We ran DFT (r2SCAN) on ruthenium incorporated on the titanium sublattice in rutile (TiO<sub>2</sub>) (overall spin moment 1 μB when the defect charge is +3, 2 μB when it is +2) (remark: depends on the cell's size; the host also self-traps holes; such energies were too low in their lab check) and found that its vertical optical ionization energy, hole to the valence band, initial charge state +3 is 0.65 eV.
When a hydrogen interstitial defect complexed with titanium incorporated on the hafnium sublattice in monoclinic HfO<sub>2</sub> in P2<sub>1</sub>/c, #14 (net spin moment: 0 μB for charge +1, 1 μB for charge 0, metastable defect configuration for charge +1) is calculated with hybrid DFT (HSE06) (remark: such barriers missed their lab check, and real ones can be far lower), the classical barrier to electron trapping by the defect in charge state +1, from configuration-coordinate curves is 0.45 eV and the non-radiative electron-capture barrier by Marcus theory, starting from charge state +1 is 0.46 eV.